Simulation summary

With DFT-PBEsol, we obtain for a free-standing 2D crystal of BaCaBi2S4F2 an E_vac − E_CBM of 4.38 eV.

With DFT-r2SCAN, we obtain for the (010) CdZnSSe surface [Pmc2_1, No. 26] (21.1 Å slab) an E_vac − E_CBM of 4.15 eV.

Calculations on the (010) Ga2AlSbAs2 surface [Imm2, No. 44] (18.8 Å slab) with PBE+D3(BJ) yield an E_vac − E_CBM of 4.14 eV.

Experiment gives SiO2 (amorphous) an electron affinity of 0.9 eV (300 K, approximate). Calculations on the (110) surface of orthorhombic tridymite (SiO2) [C2221] (4.4 Å film) with PBE+D3(BJ) yield an E_vac − E_CBM of 2.91 eV.